## α-Ti (P63/mmc), (10-11) surface
r2SCAN results
hydrogen adsorption energy calculated with the r²SCAN functional: -1.29 eV

## cubic Fe2TiAl (Fm-3m)
r2SCAN results
magnetic moment per atom: 0.24 μ_B/atom
measured: Fe2TiAl (phase not stated): saturation moment per atom = 0.0275 μB (4.2 K)

## Nd5Pd2Bi (I4/mcm)
r2SCAN results
remark: 4f moments left out
magnetic moment per atom: 0.00 μ_B/atom

## rhombohedral Y2CoNi5 (R3m)
r2SCAN results
remark: the magnetic order is undecided
largest atomic magnetic moment: 1.75 Bohr magnetons
volume magnetization μ0M: 0.24 T
spin polarization ratio at the Fermi energy (absolute value): 46 %
min(E_non-FM) − EFM: 3 meV per magnetic atom

## alpha-bismuth tantalate
HSE06+D3 results
ΔHf: -2.27 eV atom⁻¹

## NaCrSe2 (R-3m)
HSE06 results
calculated energy gap: 1.45 eV

## monoclinic AgRhTe4 (P2_1/c), (010) face
RPBE results
RPBE E_ads(O2, molecular): -0.14 eV

## tetragonal Ag2MgSiTe4 (I-4)
the study of doping limits (r2SCAN, against HSE06's band edges) results
p-type doping limit above the VBM: 0.22 eV
n-type doping limit (E_CBM − EF): 0.95 eV
min(n-type doping limit below CBM, p-type doping limit above VBM): 0.22 eV

## tetragonal Hf3Si (P4_2/n), (201) face
r2SCAN results
surface energy γ: 2.21 J m⁻²

## La2SnTe (I41/amd), (100) surface
r2SCAN+rVV10 results
work function φ: 3.58 eV

## Bi24PtAs7S48 (P1)
r2SCAN+rVV10 results
incompressibility: 24 GPa

## tetragonal ordered Ge0.0625Si0.9375S2 (I-4)
B3LYP results
atomic volume: 24.1 Å³/atom